Calculations on one impact of a neutral 4 eV Xe atom on bare Pt(111) surface (angle to normal: 45°, impact parameters: 0.70 Å and 1.57 Å (two top-layer Pt atoms), slab temperature: 0 K, depth origin: topmost host atom, positive downward) with r²SCAN molecular dynamics (remark: one trajectory, not a mean) yield a projectile dNN (t = 167.1 fs) of 2.34 Å, a projectile dNN (t = 179.1 fs) of 2.39 Å, a projectile dNN (t = 215.1 fs) of 2.84 Å, a projectile dNN (t = 251.1 fs) of 3.33 Å, a projectile dNN (t = 323.1 fs) of 4.20 Å and a projectile dNN (t = 359.1 fs) of 4.50 Å. With r²SCAN molecular dynamics, we obtain for one impact of a neutral 14 eV Ar atom on (0001) face of graphite (angle to normal: 45°, impact parameters: 1.90 Å and 1.47 Å (two top-layer C atoms), slab temperature: 0 K, depth origin: topmost host atom, positive downward) (remark: one trajectory, not a mean) a projectile dNN (t = 1.3 fs) of 3.46 Å, a projectile dNN (t = 9.2 fs) of 2.94 Å, a projectile dNN (t = 17.2 fs) of 2.50 Å, a projectile dNN (t = 25.5 fs) of 2.26 Å, a projectile dNN (t = 34.8 fs) of 2.18 Å and a projectile dNN (t = 39.1 fs) of 2.09 Å. With r²SCAN molecular dynamics, we obtain for one impact of a neutral 5 eV H atom on Cl-passivated 2×1 Si(100) surface with each dimer atom capped by a single Cl (incident along the normal, on a line that passes 1.91 Å from Si 1.2 Å below the top and 0.14 Å from Si 2.5 Å below the top, slab at 0 K, depths below the host's highest atom, negative above it) (remark: one trajectory, not a mean) a projectile dNN (t = 12.4 fs) of 2.12 Å, a projectile dNN (t = 14.3 fs) of 1.50 Å, a projectile dNN (t = 16.7 fs) of 1.01 Å, a projectile dNN (t = 20.1 fs) of 1.80 Å, a projectile dNN (t = 26.5 fs) of 2.06 Å and a projectile dNN (t = 33.4 fs) of 1.85 Å. With r²SCAN molecular dynamics, we obtain for one impact of a neutral 25 eV Ar atom on rearranged form of amorphous SiO2 with F (incident along the normal, aimed at a point 0.1 Å from the middle of the widest gap between the top atoms, on a line that passes 1.84 Å from F 0.5 Å below the top and 1.56 Å from O 1.2 Å below the top, slab at 0 K, depths below the host's highest atom, negative above it) (remark: one trajectory, not a mean; a learned potential made the glass) a projectile dNN (t = 39.8 fs) of 2.41 Å, a projectile dNN (t = 47 fs) of 2.13 Å, a projectile dNN (t = 55.6 fs) of 1.73 Å, a projectile dNN (t = 118 fs) of 2.68 Å, a projectile dNN (t = 224.2 fs) of 2.87 Å and a projectile dNN (t = 335.9 fs) of 2.87 Å. Calculations on one impact of a neutral 25 eV Ar atom on bare Mo(110) surface (impact along the surface normal, target point offset 0.1 Å from the center of the largest top-layer opening, initial lateral distances 1.56 and 1.72 Å to top Mo atoms, substrate temperature 0 K, depths referenced to the highest host atom, positive inward) with r²SCAN molecular dynamics (remark: one trajectory, not a mean) yield a projectile dNN (t = 1.2 fs) of 4.22 Å, a projectile dNN (t = 7.1 fs) of 3.62 Å, a projectile dNN (t = 13 fs) of 3.05 Å, a projectile dNN (t = 19 fs) of 2.51 Å, a projectile dNN (t = 25.3 fs) of 2.06 Å and a projectile dNN (t = 32.8 fs) of 1.80 Å. With r²SCAN molecular dynamics, we obtain for one impact of a neutral 25 eV Ar atom on initially bare Cu(111), after adding 9.1 Cl per nm² (incident along the normal, on a line that passes 0.30 Å from Cu 0.5 Å below the top and 1.30 Å from Cu 2.5 Å below the top, slab at 0 K, depths below the host's highest atom, negative above it) (remark: one trajectory, not a mean) a projectile dNN (t = 40.9 fs) of 2.22 Å, a projectile dNN (t = 58.3 fs) of 2.64 Å, a projectile dNN (t = 76 fs) of 2.78 Å, a projectile dNN (t = 92.5 fs) of 3.14 Å, a projectile dNN (t = 108.9 fs) of 3.54 Å and a projectile dNN (t = 125.1 fs) of 3.91 Å. Calculations on one impact of a neutral 25 eV H atom on bare Ru(0001) surface (impact along the surface normal, target point offset 0.1 Å from the highest Ru, initial lateral distances 0.10 Å to top Ru and 1.48 Å to subsurface Ru (2.0 Å deep), substrate temperature 0 K, depths referenced to the highest host atom, positive inward) with r²SCAN molecular dynamics (remark: the pseudopotentials make the closest collision's repulsion too high; one trajectory, not a mean; leaves out the loss to the electrons, which may be larger) yield a projectile dNN (t = 0.1 fs) of 2.81 Å, a projectile dNN (t = 1 fs) of 2.18 Å, a projectile dNN (t = 1.9 fs) of 1.55 Å, a projectile dNN (t = 2.8 fs) of 0.93 Å, a projectile dNN (t = 3.3 fs) of 0.77 Å and a projectile dNN (t = 4.4 fs) of 1.29 Å. With r²SCAN molecular dynamics, we obtain for one impact of a neutral 25 eV Xe atom on single layer of MoS2 (normal incidence, impact parameters 1.44 and 1.89 Å to two top-layer S atoms, slab at 0 K, depth measured from the topmost host atom, positive inward) (remark: one trajectory, not a mean) a projectile dNN (t = 65.5 fs) of 2.30 Å, a projectile dNN (t = 108 fs) of 2.59 Å, a projectile dNN (t = 184.4 fs) of 2.71 Å, a projectile dNN (t = 205.6 fs) of 3.02 Å, a projectile dNN (t = 226.4 fs) of 3.32 Å and a projectile dNN (t = 265.9 fs) of 4.55 Å. With r²SCAN molecular dynamics, we obtain for one impact of a neutral 5 eV O atom on uncovered (-111) face of HfO2 in the monoclinic phase (0° off-normal, 0 K slab, initial line of flight 0.80 Å from O (z = 1.2 Å) and 1.59 Å from Hf (z = 1.2 Å), depth z positive into the slab from the outermost host atom) (remark: one trajectory, not a mean) a projectile dNN (t = 46.1 fs) of 1.40 Å, a projectile dNN (t = 70.5 fs) of 1.85 Å, a projectile dNN (t = 94.2 fs) of 1.37 Å, a projectile dNN (t = 133 fs) of 1.37 Å, a projectile dNN (t = 201.3 fs) of 1.78 Å and a projectile dNN (t = 237 fs) of 1.52 Å. With r²SCAN molecular dynamics, we obtain for one impact of a neutral 25 eV He atom on bare W(100) surface (θ = 0° from the surface normal, impact parameter b = 0.81 Å (W, top layer) and 1.67 Å (W, depth 1.5 Å), T_slab = 0 K, depth = 0 at the topmost host atom, negative above) (remark: one trajectory, not a mean) a projectile dNN (t = 0.4 fs) of 3.52 Å, a projectile dNN (t = 2.2 fs) of 2.89 Å, a projectile dNN (t = 4.1 fs) of 2.27 Å, a projectile dNN (t = 6 fs) of 1.68 Å, a projectile dNN (t = 8 fs) of 1.19 Å and a projectile dNN (t = 10.5 fs) of 1.34 Å. With r²SCAN molecular dynamics, we obtain for one impact of a neutral 15 eV Ar atom on restructured a-Si3N4 with NH2 and NH (incident along the normal, aimed at a point 0.1 Å from the highest Si atom, on a line that passes 0.60 Å from H 0.7 Å above the top and 0.66 Å from N at the top, slab at 0 K, depths below the host's highest atom, negative above it) (remark: one trajectory, not a mean; a learned potential made the glass) a projectile dNN (t = 51.3 fs) of 2.46 Å, a projectile dNN (t = 76 fs) of 2.28 Å, a projectile dNN (t = 111.7 fs) of 2.18 Å, a projectile dNN (t = 134.9 fs) of 2.24 Å, a projectile dNN (t = 170.3 fs) of 2.92 Å and a projectile dNN (t = 186.9 fs) of 3.23 Å. With r²SCAN molecular dynamics, we obtain for one impact of a neutral 25 eV Ar atom on clean (100) surface of germanium with buckled dimers in a p(2×2) arrangement (incident along the normal, on a line that passes 0.78 Å from Ge 3.0 Å below the top and 1.28 Å from Ge 4.4 Å below the top, slab at 0 K, depths below the host's highest atom, negative above it) (remark: one trajectory, not a mean) a projectile dNN (t = 39.1 fs) of 1.70 Å, a projectile dNN (t = 40.9 fs) of 1.67 Å, a projectile dNN (t = 58.5 fs) of 2.21 Å, a projectile dNN (t = 102.2 fs) of 2.95 Å, a projectile dNN (t = 138.3 fs) of 3.17 Å and a projectile dNN (t = 161.5 fs) of 4.00 Å.